[r2SCAN+rVV10] CdPo (space group F-43m): interband ε_2 at 3 eV = 7.7, interband ε_2 at 5 eV = 7.1
[r²SCAN] LaNiAs2 (space group P4/nmm): interband ε_2 at 3 eV = 7.7, interband ε_2 at 5 eV = 6.9
[r²SCAN] Ti2Co2RhIrSi2 (space group P-4m2): interband ε_2 at 3 eV = 25, interband ε_2 at 5 eV = 15
[r²SCAN] CaNiSi2 (space group P63/mmc): interband ε_2 at 0.5 eV = 15, interband ε_2 at 0.75 eV = 6.1, interband ε_2 at 1 eV = 6.7, interband ε_2 at 1.25 eV = 9.9, interband ε_2 at 1.5 eV = 13, interband ε_2 at 2 eV = 15
[r²SCAN] Zr3ZnC (space group Cmmm): interband ε_2 at 3 eV = 12, interband ε_2 at 5 eV = 8.6
[r²SCAN] Au4HgP10 (space group R3m): interband ε_2 at 0.5 eV = 25, interband ε_2 at 0.75 eV = 11, interband ε_2 at 1 eV = 5.6, interband ε_2 at 1.25 eV = 3.8, interband ε_2 at 1.5 eV = 4.1, interband ε_2 at 2 eV = 8.3
[r²SCAN] Ti4RuS8 (space group C2/m): interband ε_2 at 0.5 eV = 31, interband ε_2 at 0.75 eV = 15, interband ε_2 at 1 eV = 13, interband ε_2 at 1.25 eV = 14, interband ε_2 at 1.5 eV = 12, interband ε_2 at 2 eV = 8.9
[r²SCAN] CaZn8 (space group I4/mmm): interband ε_2 at 3 eV = 8.9, interband ε_2 at 5 eV = 2.9
[r²SCAN] Sc6Ni2In (space group Immm): interband ε_2 at 3 eV = 12, interband ε_2 at 5 eV = 6.3
[r²SCAN] NbPd5Pt6 (space group Immm): interband ε_2 at 3 eV = 16, interband ε_2 at 5 eV = 5.4
[r²SCAN] Sr2InSn6 (space group Immm): interband ε_2 at 0.5 eV = 32, interband ε_2 at 0.75 eV = 16, interband ε_2 at 1 eV = 16, interband ε_2 at 1.25 eV = 20, interband ε_2 at 1.5 eV = 21, interband ε_2 at 2 eV = 25
[r²SCAN] Sc6Ru7Al16 (space group Fm-3m): interband ε_2 at 0.5 eV = 51, interband ε_2 at 0.75 eV = 68, interband ε_2 at 1 eV = 49, interband ε_2 at 1.25 eV = 34, interband ε_2 at 1.5 eV = 22, interband ε_2 at 2 eV = 12
[r²SCAN] VPd4Al (space group P4/mmm): interband ε_2 at 0.5 eV = 102, interband ε_2 at 0.75 eV = 62, interband ε_2 at 1 eV = 47, interband ε_2 at 1.25 eV = 36, interband ε_2 at 1.5 eV = 29, interband ε_2 at 2 eV = 18
[r²SCAN] CaZn3Si2 (space group C2/m): interband ε_2 at 0.5 eV = 35, interband ε_2 at 0.75 eV = 30, interband ε_2 at 1 eV = 23, interband ε_2 at 1.25 eV = 24, interband ε_2 at 1.5 eV = 23, interband ε_2 at 2 eV = 26
[r²SCAN] CaLaPtAu (space group Amm2): interband ε_2 at 0.5 eV = 55, interband ε_2 at 0.75 eV = 36, interband ε_2 at 1 eV = 27, interband ε_2 at 1.25 eV = 19, interband ε_2 at 1.5 eV = 13, interband ε_2 at 2 eV = 6.8
[r²SCAN] Ca3LaZn4 (space group P4/mmm): interband ε_2 at 3 eV = 5.7, interband ε_2 at 5 eV = 4.0
[r²SCAN] La2In3 (space group P4/mbm): interband ε_2 at 3 eV = 11, interband ε_2 at 5 eV = 8.0
[r²SCAN] ZrTi5Ru6 (space group Immm): interband ε_2 at 3 eV = 27, interband ε_2 at 5 eV = 15
[r²SCAN] La7In3 (space group Immm): interband ε_2 at 3 eV = 11, interband ε_2 at 5 eV = 5.5
[r²SCAN] La8PdCu2 (space group C2/m): interband ε_2 at 3 eV = 9.0, interband ε_2 at 5 eV = 5.1
[r2SCAN+rVV10] BaSc2Bi2O (space group P4/mmm): interband ε_2 at 0.5 eV = 8.9, interband ε_2 at 0.75 eV = 11, interband ε_2 at 1 eV = 9.6, interband ε_2 at 1.25 eV = 9.4, interband ε_2 at 1.5 eV = 8.0, interband ε_2 at 2 eV = 9.1
[r²SCAN] ordered Mg2Ga0.5Al0.5 (space group Amm2): interband ε_2 at 3 eV = 5.8, interband ε_2 at 5 eV = 1.1
[r²SCAN] Sc2ZrSnC (space group P4/mmm): interband ε_2 at 3 eV = 15, interband ε_2 at 5 eV = 11
[r²SCAN] La2Pd6AsP (space group Pmmn): interband ε_2 at 3 eV = 10, interband ε_2 at 5 eV = 7.1